Simulation summary

MACE-MPA-0 (machine-learned potential) gives BaAgSbSe₃ (space group P2₁/m) an E_form of -0.83 eV/atom.

r²SCAN predicts that Fe_{Al} in Zr₂InAl intermetallic (space group I4/mmm) (1 in 8) has a substitution energy E_sub of 1.37 eV.